Simulation summary

Compound & Space group & System & Theory & Result \\
\hline
Ta3VC2 & No. 6 & - & N12 & electronic density of states near the Fermi level (within about 0.2 eV) 0.336 states/eV per atom \\
ordered BeSn0.5Si0.5As2 & No. 82 & - & LDA & formation energy from the elements -0.2 eV/atom \\
ScRuNiZn & No. 47 & - & optPBE-vdW & formation energy from the elements -0.4 eV/atom \\
PNO & I212121 & +1.6% uniaxial strain along [100] & RS-DDH & calculated lowest direct bandgap 8.684 eV \\